Computed values

Compound, Space group, System, Method, Result
tetragonal V2Al, I4/mcm, -, DFT (PBEsol), density 5.062 g/cm³; mean distance to the nearest neighbour 2.378 Å; lattice constant a 5.848 Å; lattice constant c 4.944 Å; shortest distance from V to another atom 2.331 Å
C6H8As2O4S, P21/m, -, r2SCAN+D3(BJ), volume 13.6 Å³/atom
orthorhombic SrRuS3, Pnma, -, DFT (r2SCAN), calculated band gap 0.00 eV
Hf2VS5Te, P3m1, on the lattice of Hf2TaS5Te, DFT-LDA, density of states within about 0.2 eV of the Fermi level 0.375 states/eV per atom; spin polarisation near the Fermi level 66.47 %; largest spin moment on one atom 1.153 μB